TiVTc2 (Fm-3m)
functional: r2SCAN
smallest principal value of the phonon-limited resistivity tensor at 300 K: 9.04 μΩ-cm

Co7Ni2 (P-31m)
functional: r2SCAN
maximum local magnetic moment: 2.04 Bohr magnetons
saturation magnetization: 1.72 T
absolute spin polarisation at the Fermi level: 71 %
magnetic energy difference ΔE = E_other − E_FM (lowest-energy other order): 102 meV per magnetic atom

ordered BeSe0.5S0.5 (P-4m2)
functional: HSE06
calculated VBM–CBM gap: 3.40 eV

chalcopyrite CuBSe2
functional: HSEsol
calculated lowest direct bandgap: 2.26 eV
ρ_calc: 5.84 g cm⁻³
energy above the lowest-energy combination of other phases: -30 meV/atom